Calculated properties

Formula  Space group  Functional  Mass per unit volume [g/cm³]  Formation energy with respect to competing phases [meV per atom]  Energy of cohesion [eV/atom]  D(EF) [per eV per atom]
CuPdO₂  Pmmm, No. 47  r2SCAN  7.19  47  4.08  0.28